Simulation summary

formula & symmetry & theory & remark & result & experimental value \\
\hline
half-Heusler YNiSb & - & HSE & - & computed band gap 0.44 eV & - \\
rhombohedral Cr$_{2}$SbAsO$_{6}$ & R3, #146 & r²SCAN & - & mass density 4.59 g cm⁻³; decomposition energy (negative if stable) -3 meV per atom; cohesive energy E$_{c}$ 4.84 eV/atom & - \\
orthorhombic PmSI & Pmmn, #59 & rev-vdW-DF2 & - & formation energy -1.82 eV/atom & - \\
trigonal CuCoP$_{2}$S$_{6}$ & P$\bar{3}$1c, #163 & r2SCAN+rVV10 & - & total magnetic moment per atom 0.00 μ_B/atom & - \\
monoclinic GeP & - & r²SCAN & - & formation energy -0.02 eV/atom & formation enthalpy = -21 kJ/mol (298.15 K) \\
orthorhombic MnFe$_{2}$O$_{2}$F$_{4}$ & Pbcn, #60 & a study of an altermagnet's splitting in HSE06 (with r2SCAN+U's k-mesh correction) & from a coarse k-mesh & HSE06-calculated average altermagnetic (AM) splitting of opposite-spin bands 0.003 eV & - \\
BaZrF6 & Fm-3m & HSE & - & total magnetic moment per atom 0.00 μ_B/atom & - \\
orthorhombic NaCeTi$_{2}$O$_{6}$ (sodium cerium titanium oxide) & Pmc2$_{1}$, #26 & GGA-PBE & - & total magnetic moment per atom 0.00 μ_B/atom & - \\
rhombohedral Y$_{3}$PS$_{3}$ & R3c, #161 & r²SCAN & - & formation energy -2.19 eV/atom & - \\
tetragonal LiCaN (lithium calcium nitride) & P4/nmm, #129 & r²SCAN & - & total magnetic moment per atom 0.00 μ_B/atom & - \\
Os2OCl8 & P-1 & HSE06+D3 & - & formation energy -0.56 eV/atom & - \\
tetragonal K$_{3}$CoO$_{4}$ (potassium cobalt oxide) & I$\bar{4}$2m, #121 & r²SCAN & - & mass density 2.78 g cm⁻³; decomposition energy (negative if stable) 69 meV per atom; cohesive energy E$_{c}$ 3.68 eV/atom & - \\
hexagonal Li$_{3}$BSe$_{3}$ & P6$_{3}$/m, #176 & GGA-PBE & - & mass density 2.54 g cm⁻³; decomposition energy (negative if stable) 3 meV per atom; cohesive energy E$_{c}$ 3.56 eV/atom & - \\
hexagonal Co$_{2}$BeB$_{3}$ (cobalt beryllium boride) & P6/mmm, #191 & r²SCAN & - & total magnetic moment per atom 0.25 μ_B/atom & - \\
tetragonal NbSiP & P4/nmm, #129 & GGA-PBE & - & computed band gap 0.00 eV & - \\
cubic intermetallic BaPt$_{2}$ & Fd$\bar{3}$m, #227 & GGA-PBE & - & mass density 13.49 g cm⁻³; decomposition energy (negative if stable) -117 meV per atom; cohesive energy E$_{c}$ 5.09 eV/atom; density of states at the Fermi level 0.56 per eV per atom & - \\